| crystal | system | method | remark | minimum energy thermochemically required for the reaction at 0 K [eV] |
|---|---|---|---|---|
| the gas-phase dissociative electron attachment e⁻ + OSiMe3 → SiMe3 + O⁻ | parent molecule: trimethylsiloxyl radical | B2GP-PLYP-D3(BJ)//ωB97X-D3(BJ) | not checked against measurements | 3.48 |